First-principles data

crystal, symmetry, case, functional, remark, result
W_Ru defect 1.3 Å beneath the Al-terminated (100) surface of RuAl, -, -, RPBE on rescaled rev-vdW-DF2 geometries, the same calculation in rev-vdW-DF2 missed its lab check on pure metals, energy to replace one ruthenium atom with tungsten using the elemental solids as reservoirs 2.16 eV; E_segr from a like site at 4.3 Å depth to this site (negative if exothermic) 0.90 eV
low-density a-InGaZnO4 model with ρ = 5.53 g·cm⁻³, -, "O atom (bonded to 2 Ga and 1 Zn; 3.31 Å from the defect) at interstitial H (charge -1; as H on metal; nearest metals In at 1.9 Å, In at 2.0 Å, Zn at 2.2 Å, Ga at 3.2 Å and Zn at 3.3 Å)", DFT (r2SCAN), such values missed their lab check; a learned potential made the glass; usually not the lowest form at this charge, ¹⁷O quadrupolar coupling constant C_Q 4.95 MHz; quadrupole asymmetry parameter η 0.22
CH3CH2C* → CH3CHC* + H* on Ru(0001), -, -, RPBE//rev-vdW-DF2, -, reaction barrier measured from the adsorbed reactant 0.55 eV
F at an interstitial site in amorphous In-Ga-Zn oxide (In:Ga:Zn = 2:2:1 at. ratio), -, "at a site where it rests at charge -1 as a fluoride ion, with F bonded to In at 2.13 Å, In at 2.14 Å, Fermi level at the conduction band minimum, against ½F2", DFT (r2SCAN), a learned potential made the glass; not checked against measurements; one site in one model, energy required to form the defect in charge state -1 -3.25 eV
bare W(110), -, "reaction HfCl4 → HfCl4* (between the inhibitors) at a full inhibitor layer of (dimethylamino)trimethylsilane (bound by SiMe3(NMe2) → SiC5H14N* + ½ H2; 2.0 per nm²), 1.48 nm² cell", r2SCAN+rVV10, "not checked against measurements; the inhibitors move aside, over an unknown barrier", energy of the adsorbed products relative to the separated reactants -1.85 eV
"(0001)-oriented wurtzite-phase ZnO, surface-hydroxylated to 5.6 bridging OH groups/nm²", -, "Cl atom (in Cl3Hf; bonded to Hf) of the adsorbed product of the step O-H* + HfCl4 → O-HfCl3* + HCl, coverage 0.92 per nm²", r2SCAN ΔSCF on r2SCAN+rVV10 geometries, not checked against measurements; the slab has an unscreened polarization field; the product may have lower forms, ΔBE(Cl 2p3/2) vs. Cl bonded to Hf in HfCl4(g) -4.31 eV; initial-state contribution to the Cl 2p3/2 core-level shift relative to Cl bonded to Hf in gas-phase HfCl4 -3.37 eV; final-state component ΔE_final of the Cl 2p3/2 shift from Cl bonded to Hf in HfCl4 gas -0.94 eV
bare monoclinic HfO2(-111), -, "surface Hf atom (bonded to H and 6 O; 1.3 Å below the adsorbate-free surface's top heavy atom) beside reacted SiH3(NiPr2) (split into C6H16NSi (on O) and H (on Hf)), coverage 0.76 per nm²", r2SCAN ΔSCF on r2SCAN+rVV10 geometries, "its lab check passed, but had no case like this; its calibration, in a metal, may not carry over; other products may be lower; less sure for a transition metal in a compound", "Hf 4f7/2 BE (vs. E_vac of the adsorbate-free surface, one-point calibration to experiment) 21.30 eV"
TS of the ligand exchange Si(CH3)4(g) + AlCl3(g) → SiCl(CH3)3(g) + Al(CH3)Cl2(g), -, singlet path, ωB97X-D3(BJ), -, unsigned imaginary frequency ν_i 240 cm^-1; overall charge on the first reactant's atoms by Hirshfeld (stockholder) partitioning 0.22 e
HfSi2, Cmcm, "[10-1](010) slip, between atomic planes 1.55 Å apart, axes c < a < b", PBEsol on r2SCAN geometries, not checked against measurements, unstable stacking fault energy γ_usf with relaxation only normal to the slip plane 1543 mJ/m²
H2O on NH2-functionalized α-cristobalite SiO2(101) (4.9 NH2 per nm²), -, "coverage 0.61 per nm², intact", CCSD(T)-corrected RPA+rSE//r2SCAN+rVV10, "not checked against measurements; the surface is metastable, as it has a lower form", ΔE_ads (negative means binding) -0.49 eV
reaction Al(CH3)2(Cp)* → Al(CH3)(Cp)* + CH3* on Al/Sc-terminated Al3Sc(111), -, -, RPBE//rev-vdW-DF2, -, reaction barrier measured from the adsorbed reactant 0.49 eV; energy of the activated complex relative to the reactant in the gas phase 0.51 eV
the gas-phase reaction Ir(EtCp)(chd) → Ir(chd) + EtCp, -, "chd: 1,3-cyclohexadiene", a collision-limit estimate on r2SCAN-D4//PBE0-D3(BJ) with Lindemann falloff, not checked against measurements, "log10 of an upper bound on the rate constant in s⁻¹ at 300 °C, in 100 Pa of N2 -23.4"